Computed values

| compound | case | method | remark | result |
|---|---|---|---|---|
| clean Si-Co-Si trilayer-terminated CoSi$_2$(111) | Cl atom (bonded to Hf; one of 2 alike) of intact adsorbed HfCl4, coverage 0.91 per nm² | r2SCAN ΔSCF on r2SCAN+rVV10 geometries | its lab check passed, but had no case like this; at best metastable, as a reacted form is lower | E$_B$(Cl 2p3/2) (E$_F$ = 0, calibrated to one experimental line) 198.24 eV |
| a-Al$_2$O$_3$ (7.2 OH/nm²) | Cl atom (bonded to Si) of intact adsorbed Si(nPr)Cl3, coverage 0.90 per nm² | PBEsol ΔSCF on r2SCAN+rVV10 geometries | its lab check passed, but had no case like this; one small patch, and a learned potential made the glass; the surface is metastable, as it has a lower form; at best metastable, as a reacted form is lower; a bond of the surface opens | Cl 2p3/2 binding energy (referenced to the vacuum level of the adsorbate-free surface, calibrated to one measured line) 204.81 eV |
| bare Si(100), with buckled dimers (p(2×2)) | Cl atom (bonded to Si of the surface) of reacted ClF3 (split into Cl (on Si) and 3 × F (on Si)), coverage 0.85 per nm² | HSE06 ΔSCF on r2SCAN+rVV10 geometries | other products may be lower | Cl 2p3/2 binding energy (referenced to the vacuum level of the adsorbate-free surface, calibrated to one measured line) 203.89 eV |
| dried amorphous SiO2, with strained, exposed Si and 1.4 free OH per nm² | Cl atom (in CH3AlCl; bonded to Al; accepting an H bond from O) of reacted AlMe2Cl (split into CH3AlCl (on O) and CH3 (on Si)), coverage 0.69 per nm² | PBEsol ΔSCF on r2SCAN+rVV10 geometries | its lab check passed, but had no case like this; one small patch, and a learned potential made the glass; the surface is metastable, as it has a lower form; other products may be lower | Cl 2p3/2 binding energy (referenced to the vacuum level of the adsorbate-free surface, calibrated to one measured line) 205.58 eV |
| uncovered (110) face of molybdenum | Cl atom (in C10H9ClHf; bonded to Hf, and to 3 Mo of the surface) of reacted HfCp2Cl2 (split into C10H9ClHf (on Mo), H (on Mo) and Cl (on Mo)), coverage 0.89 per nm² | PBEsol ΔSCF on r2SCAN+rVV10 geometries | its lab check passed, but had no case like this; other products may be lower | E$_B$(Cl 2p3/2) (E$_F$ = 0, calibrated to one experimental line) 199.80 eV |
| a-HfO$_2$ (6.7 OH/nm²) | Cl atom (bonded to Ta, and to Hf of the surface) of intact adsorbed TaCl5, coverage 0.84 per nm² | PBEsol ΔSCF on r2SCAN+rVV10 geometries | its lab check passed, but had no case like this; one small patch, and a learned potential made the glass; a bond of the surface opens | Cl 2p3/2 binding energy (referenced to the vacuum level of the adsorbate-free surface, calibrated to one measured line) 203.31 eV |
| pristine AlN (10-10) facet | Cl atom (bonded to Al) of intact adsorbed AlCl3, coverage 1.08 per nm² | PBEsol ΔSCF on r2SCAN+rVV10 geometries | its lab check passed, but had no case like this; at best metastable, as a reacted form is lower | Cl 2p3/2 binding energy (referenced to the vacuum level of the adsorbate-free surface, calibrated to one measured line) 204.65 eV |
| O-covered Ir(111) (0.25 ML, fcc sites, 2×2) | Cl atom (bonded to Ta, and to Ir of the surface; one of 2 alike) of intact adsorbed TaCl5, coverage 0.98 per nm² | PBEsol ΔSCF on r2SCAN+rVV10 geometries | its lab check passed, but had no case like this; at best metastable, as a reacted form is lower; a bond of the surface opens | E$_B$(Cl 2p3/2) (E$_F$ = 0, calibrated to one experimental line) 198.01 eV |